Computed values

compound, space group, case, method, theoretical energy gap [eV], expt.
zinc-blende Si0.5Ge0.5, "F-43m, #216", -, DFT-PBEsol, 0.46, "Si0.5Ge0.5 (alloy, amorphous): optical gap = 1.45 eV (film, hydrogenated a-Si,Ge:H, about 50 at.% Ge, glow discharge, Tauc plot)"
PbSnO2, -, "2D form, +4% in-plane biaxial strain", LDA (VWN), 1.99, -
Cs2NaSbCl6 double perovskite, -, -, HSEsol, 3.84, -
MnCoSn2, "P2/m, #10", -, DFT-r2SCAN, 0.00, -
MoSeTe, "P63mc, #186", -, GW (G₀W₀@PBE), 0.94, -
YScO3, P63/mmc, -, DFT-HSE06, 4.92, YScO3 (amorphous): band gap = 6.0 eV (film)
ordered Cs0.5K0.5CaAs, "Pmmm, #47", at the lattice parameters of CsKCa2P2, DFT (LDA), 0.00, -
ordered AlSe0.5S0.5, -, 2D form, PBE+D3(BJ), 2.02, -